Task: estimate the r²SCAN result for La3Ni2Sn3 (space group Cmcm).
Answer: volume 25 Å³ per atom

Task: estimate the r²SCAN result for V2CrRh9 (space group P4/mmm).
Answer: site-projected magnetic moment of V 0.13 Bohr magnetons and site-projected magnetic moment of Cr 2.69 Bohr magnetons

Q: What does r²SCAN give for Hf4GeP (space group P4/mcc)?
A: The bulk modulus is 148 GPa.

Q: What does r²SCAN give for FeIr2Ge4 (space group C2/m) (remark: metallic, and in good metals electrons carry most of the heat)?
A: The Pugh's ductility index (B/G) is 1.87, the longitudinal wave velocity is 4.17 km s⁻¹, the transverse acoustic velocity is 2.33 km s⁻¹, the mean sound speed is 2.60 km s⁻¹, the θD is 301 K and the κph,min is 0.74 W/m-K.

Task: estimate the r²SCAN result for Ta2BP (space group P6_3/mmc).
Answer: dNN(Ta–B) 2.28 angstrom and dNN(Ta–P) 2.56 angstrom

Q: What does r²SCAN give for ZnCrN2 (space group Pna2_1)?
A: The net spin moment is 0.5 μB/atom.

Q: What does r2SCAN+rVV10 give for CdInPuBr6 (space group P-31c)?
A: The site-projected magnetic moment of Pu is 4.81 Bohr magnetons.

Task: estimate the r²SCAN result for Sc4SiTe3 (space group P2/c).
Answer: average QTAIM atomic volume of Sc 12.3 Å3, average QTAIM atomic volume of Si 32.4 Å3 and average QTAIM atomic volume of Te 38.0 Å3